Q: What does r2SCAN+rVV10 give for a short-circuited Ru(0001)/Hf0.5Zr0.5O2(111)/Ru(0001) capacitor with a polar Pca2_1 film (ordered alloy, 6 cation layers thick, Ru (hcp) strained to the film's in-plane lattice, single up-polarized domain, abrupt interfaces, polarization zero at cubic fluorite, top interface enriched by 1/2 O per topmost cation) (remark: not checked against measurements)?
A: The shift in the top-electrode electron injection barrier, referenced to the stoichiometric interface is 0.42 eV.

Q: What does TASK on r2SCAN+rVV10 geometries give for a shorted capacitor of tetragonal (P4mm) BaTiO3 (001) between RuO2-ended SrRuO3(001) electrodes (17 cation planes thick, ending in BaO, cubic perovskite SrRuO3 strained to fit the film, abrupt single-domain model, with Pb in place of all the outermost cations at its top interface, polarized away from the top interface) (remark: not checked against measurements; a band edge is near the Fermi level in r2SCAN+rVV10, so carriers may spill into the film; sensitive to spin in the reference capacitor)?
A: The shift in the top-electrode electron injection barrier, referenced to the stoichiometric interface is -0.14 eV.

Task: estimate the PBEsol on r2SCAN+rVV10 geometries result for a wurtzite Al0.67Sc0.33N(0001) film sandwiched between two Pt(111) electrodes under short-circuit boundary conditions (8 cation planes thick, ordered alloy with zigzag chains of the rarer cation, fcc Pt strained to fit the film, abrupt single-domain model, with 1/3 H added for each outermost cation at its top interface, polarized toward the top interface) (remark: not checked against measurements).
Answer: shift in the top-electrode electron injection barrier, referenced to the stoichiometric interface -0.07 eV

Q: What does PBEsol on r2SCAN+rVV10 geometries give for a shorted capacitor of polar (Pca21) Hf0.5Zr0.5O2 (001) between W(110) electrodes (8 cation planes thick, ordered alloy, bcc W strained to fit the film, abrupt single-domain model, polarization counted from cubic fluorite, with 1/2 O removed and 1/2 F added for each outermost cation at its top interface, polarized toward the top interface) (remark: not checked against measurements)?
A: The shift in the top-electrode electron injection barrier, referenced to the stoichiometric interface is -0.15 eV.

Task: estimate the RPBE on r2SCAN+rVV10 geometries result for a polar tetragonal (P4mm) PbTiO3(001) slab between the (001) faces of two short-circuited platinum electrodes (17 cation planes thick, ending in TiO2, fcc Pt strained to fit the film, abrupt single-domain model, with Zr in place of all the outermost cations at its top interface, polarized toward the top interface) (remark: not checked against measurements; a band edge is near the Fermi level in r2SCAN+rVV10, so carriers may spill into the film).
Answer: shift in the top-electrode electron injection barrier, referenced to the stoichiometric interface 1.39 eV

Task: estimate the PBEsol on r2SCAN+rVV10 geometries result for a slab of Pca2_1 Hf0.5Zr0.5O2(001) in contact on both sides with the Si face of short-circuited CoSi2(001) electrodes (8 cation planes thick, ordered alloy, fluorite-type CoSi2 strained to fit the film, abrupt single-domain model, polarization counted from cubic fluorite, with 1 O removed for each outermost cation at its top interface, polarized toward the top interface) (remark: not checked against measurements; the electrode is strained by up to 5.1%).
Answer: shift in the top-electrode electron injection barrier, referenced to the stoichiometric interface -0.86 eV

Task: estimate the TASK on r2SCAN+rVV10 geometries result for a shorted capacitor of wurtzite Al0.67Sc0.33N (0001) between Al(111) electrodes (8 cation planes thick, ordered alloy with zigzag chains of the rarer cation, fcc Al strained to fit the film, abrupt single-domain model, with 2/3 N added for each outermost cation at its top interface, polarized toward the top interface) (remark: not checked against measurements; an electrode reconstructed; an electrode reconstructed in the reference capacitor).
Answer: shift in the top-electrode electron injection barrier, referenced to the stoichiometric interface -0.19 eV

Task: estimate the PBEsol on r2SCAN+rVV10 geometries result for a short-circuited Mo(110)/Hf0.5Zr0.5O2(001)/Mo(110) capacitor with a polar Pca2_1 film (8 cation planes thick, ordered alloy, bcc Mo strained to fit the film, abrupt single-domain model, polarization counted from cubic fluorite, with W in place of all the outermost cations and 1 O added for each outermost cation at its top interface, polarized toward the top interface) (remark: not checked against measurements).
Answer: shift in the top-electrode electron injection barrier, referenced to the stoichiometric interface -0.02 eV

Task: estimate the LDA on r2SCAN+rVV10 geometries result for a wurtzite Al0.67Sc0.33N(0001) film sandwiched between two Mo(110) electrodes under short-circuit boundary conditions (8 cation planes thick, ordered alloy with zigzag chains of the rarer cation, bcc Mo strained to fit the film, abrupt single-domain model, with 1 N added for each outermost cation at its top interface, polarized toward the top interface) (remark: not checked against measurements).
Answer: shift in the top-electrode electron injection barrier, referenced to the stoichiometric interface 0.60 eV

Q: What does TASK on r2SCAN+rVV10 geometries give for a short-circuited TiN(111)/Al0.67Sc0.33N(0001)/TiN(111) capacitor with a wurtzite film and Ti-terminated electrodes (8 cation planes thick, ordered alloy with zigzag chains of the rarer cation, rock-salt TiN strained to fit the film, abrupt single-domain model, with 2/3 N added for each outermost cation at its top interface, polarized toward the top interface) (remark: not checked against measurements; the electrode is strained by up to 5.6%)?
A: The shift in the top-electrode electron injection barrier, referenced to the stoichiometric interface is 0.02 eV.

Task: estimate the RPBE on r2SCAN+rVV10 geometries result for (001)-oriented polar orthorhombic Hf0.5Zr0.5O2 (space group Pca2_1) between short-circuited titanium-terminated TiN(111) electrodes (8 cation planes thick, ordered alloy, rock-salt TiN strained to fit the film, abrupt single-domain model, polarization counted from cubic fluorite, with 1 O removed for each outermost cation at its top interface, polarized toward the top interface) (remark: not checked against measurements; a band edge is near the Fermi level in r2SCAN+rVV10, so carriers may spill into the film; the reference film became distorted at an interface).
Answer: shift in the top-electrode electron injection barrier, referenced to the stoichiometric interface -0.31 eV